Calculations on cubic CoAl in Pm-3m (pulled along [100] under a steady isostatic pressure of 4 GPa, otherwise free to deform, stress and strain zeroed after pressurization) with r2SCAN (remark: run without spin, though a magnetic state lies lower at the highest stress; past the first instability in r2SCAN) yield a strain enthalpy at 57.5% tensile strain of 981.4 meV/atom, a strain enthalpy at 60% tensile strain of 1051.5 meV/atom, a strain enthalpy at 62.5% tensile strain of 1121.9 meV/atom, a strain enthalpy at 65% tensile strain of 1192.3 meV/atom, a strain enthalpy at 67.5% tensile strain of 1262.2 meV/atom and a strain enthalpy at 70% tensile strain of 1331.3 meV/atom.
With r2SCAN, we obtain for cubic CoSi2 in Fm-3m (fluorite-type structure, at 2 GPa hydrostatic tension, shear on (001) along [110] with other stresses relaxed, stress and strain relative to the dilated state) (remark: past the first instability in r2SCAN) a strain enthalpy at 14% shear strain of 67.8 meV/atom.